Computed values

| Compound | Symmetry | System | Theory | Remark | Result |
|---|---|---|---|---|---|
| Fe$_3$NiSbAs$_7$ | Pm, No. 6 | - | PET-OMat-S (machine-learned potential) | - | mean atomic volume 16.2 Å^3/atom |
| (11$\bar{2}$0)-oriented KHgAs surface | P6$_3$/mmc, No. 194 | film 9.0 angstroms in thickness | HSEsol | - | electron affinity 2.93 eV |
| (010)-oriented CoNiGeSi surface | Pmc2$_1$, No. 26 | film 17.8 angstroms in thickness | DFT-PBEsol | doubtful: it includes the strain energy of another functional's geometry | surface energy per unit area 2.17 J/m^2 |
| ordered ZrGe$_{0.5}$Si$_{1.5}$O$_6$ | P2, No. 3 | - | DFT-PBEsol | - | enthalpy of formation -2.79 eV per atom |
| ZrMo2O8 | - | sheet | DFT-PBE | - | length of lattice vector a 5.936 Å; thickness between the outermost atoms 6.973 Å |
| rhombohedral ZnIn$_2$S$_4$ | - | 2D sheet, 1L | DFT (LDA) | doubtful: it includes the strain energy of another functional's geometry | enthalpy of formation -0.61 eV per atom |
| NbTi$_3$Si$_4$ | Pmmm, No. 47 | neutral Nb$_{Ti}$ (next to 8 Si and 4 Ti), periodic cell with 32 atoms | DFT-PBEsol | - | electronic density of states near the Fermi level (within about 0.4 eV) 0.603 states/eV per atom |
| ZrMoN$_2$ | P$\bar{6}$, No. 174 | neutral V$_{Mo}$ (site 2 of 3), periodic cell with 36 atoms | DFT-PBEsol | - | electronic density of states near the Fermi level (within about 0.4 eV) 0.343 states/eV per atom |